First-principles data

* Si0.5Ge0.5(100), with OH on each dimer's Si and H on its Ge, on alternate sides of the row, recoil ejection of Si(OH) from the surface, kick along the outward normal to the group Si(OH) as a whole, which has 2 Si-Si and 1 Si-Ge bonds to the surface and whose Si lies 2.18 Å below the highest atom, 1.22 nm² cell at 0 K: r2SCAN molecular dynamics (remark: not checked against measurements) outward translational energy of desorbed Si(OH) (estimated, 8.413 eV recoil) 0.27 eV, outward translational energy of desorbed Si(OH) (estimated, 8.876 eV recoil) 0.81 eV